DFT results

r²SCAN predicts that Y2Co4Si3P [P4mm, no. 99] (uniaxial strain ε = +2% along [110]) has a net moment of 0.18 μB/atom. rev-vdW-DF2 gives Pt3SeS5 [R3] a volume of 18.6 Å³/atom. mBEEF predicts that BaCrS2 [P4/nmm, no. 129] (AFM ↑↓↑↓) has a largest spin moment on one atom of 3.608 μB and an energy relative to the parallel start of 9.138 meV per Cr atom. MS1 gives MnCo2Ga3 [P4/mmm, no. 123] a density of states within about 0.2 eV of the Fermi level of 0.385 states/eV per atom, a spin polarisation near the Fermi level of -11.03 % and a largest spin moment on one atom of 2.641 μB. SevenNet-l3i5 (machine-learned potential) predicts that MnZn3Te2Se2 [Cmm2, no. 35] (remark: not the ground state) has an energy of formation of -0.47 eV/atom. DFT-LDA gives TaV2MoO6 [R3] (+0.8% biaxial strain in the (0001) plane) (remark: doubtful: the cells may differ in a second way, such as a distortion that only some of them made, so their differences needn't come from the stated change) a net moment of 0.31 μB/atom. GGA-PBEsol gives HfNiGa [P-62m, no. 189] (biaxial ε_∥ = -3%, (0001) plane) a theoretical band gap of 0.00 eV. rVV10 gives GeHBr3 [P63, no. 173] a mean electron mass of 0.69 m_e. HSE06+D3 predicts that C14H8O2 [P21/c, no. 14] (at p = 1.5 GPa) has a longest distance from O to its first shell of neighbours of 1.224 Å and a change in volume of -8.989 %. MACE-MPA-0 (machine-learned potential) gives MoIrCo5Al [Amm2, no. 38] (biaxial ε_∥ = -1%, (100) plane) an energy relative to the unstrained cell of 3.138 meV/atom and a mean in-plane stress, positive in tension of -4.265 GPa. PET-OMat-S (machine-learned potential) gives CrRh2S4 [Fd-3m, no. 227] an energy of formation of -0.46 eV/atom. PET-MAD-S 1.6+D3(BJ) (machine-learned potential) gives BaLaBS4 [C2/m] a bulk modulus of 47 GPa. GGA-PBEsol gives Co15AgSn4 [P4/mmm] an energy of formation of 0.16 eV/atom. GGA-PBEsol predicts that NiTa2F12 [P-1, no. 2] has a net moment of 0.13 μB/atom. SevenNet-l3i5 (machine-learned potential) gives KBiF6 [R-3] a bulk modulus of 14 GPa. MACE-MPA-0 (machine-learned potential) predicts that RhCoNi2Cu2 [Cm, no. 8] (remark: without LO-TO splitting) has a top optical phonon of 257 cm-1. MACE-MPA-0 (machine-learned potential) gives Zr2WSi2 [P4/mbm] a bulk modulus of 175 GPa. r²SCAN+D4 predicts that In2Al4PSb5 [P3m1] has a volume of 29.4 Å³/atom. r²SCAN gives La2Pt8NiPd [P6/mmm, no. 191] (under biaxial strain of +2% in the (10-10) plane, other dimensions fixed) a mean distance to the nearest neighbour of 2.738 Å, a shortest distance from Pd to its first shell of neighbours of 2.755 Å and a longest distance from Pd to its first shell of neighbours of 2.770 Å. PET-OMAD-S (machine-learned potential) gives Zr6CuSn [Pm-3, no. 200] (remark: without LO-TO splitting) a top optical phonon of 211 cm-1. TPSS predicts that Ba3SrTa2O9 [P-3m1, no. 164] (remark: doubtful: it includes the strain energy of another functional's geometry) has an energy of formation of -3.04 eV/atom. r²SCAN predicts that CdHg4Se3Te2 [Cm, no. 8] has a shear modulus (Hill average) of 13.66 GPa, a Young's modulus (Hill average) of 37.24 GPa, a Poisson's ratio (Hill average) of 0.363, a longitudinal speed of sound in a polycrystal of 2.936 km/s, a transverse speed of sound in a polycrystal of 1.363 km/s and an elastic Debye temperature of 144.3 K. non-SCC DFTB (tight binding) gives moganite (silicon(IV) oxide) (under biaxial strain of +1.6% in the (010) plane, other dimensions fixed) an energy relative to the unstrained cell of 1.310 meV/atom and a mean in-plane stress, positive in tension of 1.045 GPa. AM05 predicts that MgIrCuZn [Pmmm] (remark: doubtful: it includes the strain energy of another functional's geometry) has an energy of formation of -0.19 eV/atom. r²SCAN gives YGa3B4O12 [R32, no. 155] (at p = 16 GPa) a theoretical smallest direct gap of 6.099 eV. MACE-MPA-0 (machine-learned potential) gives Fe4CoNi3 [P4mm] a lowest optical phonon at the zone centre (negative if imaginary) of 72.94 cm⁻¹. MS-B86bl gives V2WC2 [Cmc21, no. 36] (remark: doubtful: it includes the strain energy of another functional's geometry) an energy of formation of -0.34 eV/atom. GW (G0W0@HSE06) predicts that NSe [P21/c] has a theoretical band gap of 2.30 eV. r²SCAN-L gives Ag2ZnSiTe4 [I-42m, no. 121] a hole mass (harmonic mean over directions) of 0.173 m_e. GGA-PBEsol gives MnPt2Co3 [C2/m, no. 12] (remark: without LO-TO splitting) a top optical phonon of 272 cm-1. GGA-PBEsol predicts that AgNaZnSiTe4 [I-4, no. 82] has an energy of formation of -0.22 eV/atom. SevenNet-l3i5 (machine-learned potential) gives Al2BNP2 [Cm, no. 8] a volume of 13.6 Å³/atom.